PBEsol predicts that interstitial B in diamond cubic Si (space group Fd-3m) (charge -1) (remark: rough, as its electronic state depends on the k-points) has a distance from B to Si (the nearest Si) of 1.96 Å, a distance from B to Si (the 2nd nearest Si) of 2.00 Å and a distance from B to Si (the 3rd to 4th nearest Si) of 2.06 Å.